Calculated properties

According to r²SCAN+rVV10, the ligand transfer F* + In(CH3)3 → CH3* + InF(CH3)2, which hands CH3 to a top Zr atom (originally bonded to 6 F) on β-ZrF4(100) surface (1.54 nm² surface cell) has a new C–Zr bond length in the product of 2.17 angstrom.